{"formula": "HfMg2Sc", "sg": "P4mm", "xc": "r²SCAN", "average QTAIM atomic volume of Sc [Å³]": 15.1, "average QTAIM atomic volume of Mg [Å³]": 19.2, "average QTAIM atomic volume of Hf [Å³]": 37.3}